1. m-HfO2, Al_Hf-Al_Hf complex, μ_tot(q = -1) = 1 μB, μ_tot(q = -2) = 0 μB, q = -2 in a metastable atomic configuration: HSE06 (remark: one charge is never the lowest (negative U); the host also self-traps holes; such energies were too low in their lab check) vertical photoionization energy (hole release from charge -1) 3.21 eV
2. corundum (alumina), bismuth replacing aluminum, net magnetization 0 μB (q = 0), 1 μB (q = -1): HISS (remark: such values missed their lab check) vertical photoionization energy (electron release from charge -1) 3.36 eV, vertical emission energy if radiative (hole capture at charge -1) 6.08 eV, vertical photoionization energy (hole release from charge 0) 9.43 eV
3. ordered Hf0.5Zr0.5O2 (space group Pc, No. 7), La_Zr, total magnetic moment 1 μB for q = 0 and 0 μB for q = -1: HISS (remark: the same atoms are lower as another defect; the host also self-traps holes; such values missed their lab check) vertical photoionization energy (hole release from charge 0) 2.91 eV
4. beta-Ga2O3, V_O-Zr_Ga complex, mean bond lengths 2.00 Å to the 6 O neighbours of the Ga site and 1.87 Å to the 3 Ga neighbours of the O site, net magnetization 0 μB at charge +1 and 1 μB at charge 0: HISS (remark: the pair isn't bound at some charges; such values missed their lab check) vertical photoionization energy (electron release from charge 0) 1.89 eV
5. anatase TiO2 (space group I41/amd), Mg on Ti's site, net spin 1 μB at charge -1 and 0 μB at charge -2: HISS (remark: one charge is never the lowest (negative U); the host also self-traps holes; such values missed their lab check) vertical photoionization energy (hole release from charge -1) 3.35 eV